Simulation summary

formula; space group; case; functional; remark; energy of formation [eV]
rhombohedral calcium aluminum germanide Ca10Al6Ge9; #166; V_{Ge}^{×}, Wyckoff site 18h, x = 0.11, y = 0.89, z = 0.4, germanium-rich growth; r2SCAN; -; 2.17
hexagonal magnesium cobalt phosphide MgCo6P4; #187; V_{Mg}^{×}, Mg-rich limit; r2SCAN; -; 1.22
Cs2AgAuCl6; I4/mmm; neutral Cl vacancy, site 8h at 0.27 0.27 0, Cl-rich; r2SCAN+rVV10; -; 1.92
Ti2InN MAX phase; -; V_{Ti}^{×}, Ti-rich limit; r2SCAN; -; 2.50
Sc2VIr5B2; P4/mbm; neutral Sc vacancy, Sc-rich; r2SCAN; -; 3.65
orthorhombic TaNiRuIr intermetallic; #47; V_{Ru}^{×}, Ru-rich limit; r2SCAN; -; 1.97
MgV2O5; Cmcm; neutral O vacancy, site 8f at 0 0.04 0.63, O-rich; r2SCAN+U; -; 3.88
hexagonal LaAuIn intermetallic; #189; V_{La}^{×}, La-rich limit; r2SCAN; -; 3.07
tetragonal magnesium rhodium zinc boride Mg2Rh5ZnB2; #127; V_{Zn}^{×}, Zn-rich limit; r2SCAN; -; 2.53
LaScSi; I4/mmm; neutral Sc vacancy, Sc-rich; r2SCAN; -; 1.56
chalcopyrite AgAlTe2; -; V_{Te}^{×}, Te-rich limit; r2SCAN+rVV10; -; 2.74
monoclinic Ba2SiSe4; #11; V_{Ba}^{×}, 2e (0.3, 0.25, 0.58), Ba-rich environment; r2SCAN+rVV10; -; 7.20
Ni31Si12; P321; neutral Ni vacancy, site 2c at 0 0 0.4, Ni-rich; r2SCAN; -; 0.56
orthorhombic scandium molybdenum oxide Sc2Mo3O12; #60; V_{O}^{×}, Wyckoff 8d, x = 0.09, y = 0.08, z = 0.17, oxygen-rich growth; r2SCAN; -; 5.27
rhombohedral ordered GeTe0.75Se0.25; #160; V_{Te}^{×}, Te-rich limit; r2SCAN+rVV10; -; 1.81
AgHg2InTe4; I-42m; neutral Te vacancy, Te-rich; r2SCAN+rVV10; -; 1.74
monoclinic Sc5SeS5; #12; V_{Sc}^{×}, Wyckoff 2a, (x, y, z) = (0, 0, 0), Sc-rich chemical potentials; r2SCAN; -; 1.56
β-BaV2(P2O7)2; -; Vac_{Ba}^{×}, Ba-rich limit; r2SCAN+U; -; 8.08
monoclinic gallium tin oxide Ga4SnO8; #12; V_{Ga}^{×}, 4i, frac. coords. 0.46 0 0.29, μ_Ga at the Ga-rich limit; r2SCAN; -; 9.89
Gd7RuI12; R-3; neutral Gd vacancy, site 3a at 0 0 0, Gd-rich; r2SCAN+rVV10; -; 0.35
orthorhombic barium zinc fluoride Ba2Zn2F9; #62; V_{Zn}^{×}, Zn-rich growth conditions, 4c site at fractional coordinates (0.08, 0.25, 0.74); r2SCAN; -; 8.72
orthorhombic LaC6N9; #63; V_{C}^{×}, Wyckoff site 16h, x = 0.14, y = 0.36, z = 0.55, carbon-rich growth; r2SCAN; -; 0.35
orthorhombic palladium boride Pd3B; #62; V_{B}^{×}, B-rich limit; r2SCAN; -; 0.97
chalcopyrite In0.5Ga0.5P; #122; V_{Ga}^{×}, Ga-rich limit; r2SCAN; ends as P on Ga's site beside a vacancy of P; 4.13
monoclinic ordered In0.75Ga0.25N; #8; V_{N}^{×}, Wyckoff 2a, (x, y, z) = (0.43, 0, 0.1), N-rich chemical potentials; r2SCAN; -; 0.41
cubic RhSbS; #198; V_{Rh}^{×}, Rh-rich limit; r2SCAN; -; 3.75
SrGa2O4; P21/c; neutral O vacancy, site 4e at 0.45 0.14 0.47, O-rich; r2SCAN; -; 3.71
C15b Laves phase MgCu4Sn; -; V_{Mg}^{×}, Mg-rich limit; r2SCAN; -; 1.66
β-Ge3N4; P63/m; neutral Ge vacancy, Ge-rich; r2SCAN; -; 7.29
Zn4TeSe3; P-43m; neutral Se vacancy, Se-rich; r2SCAN+rVV10; -; 3.74
tetragonal iron copper antimonide FeCuSb; #129; V_{Sb}^{×}, Sb-rich limit; r2SCAN; ends as Cu on Sb's site beside a vacancy of Cu; 1.39
1H-CaAlSi; -; V_{Ca}^{×}, Ca-rich limit; r2SCAN; -; 2.09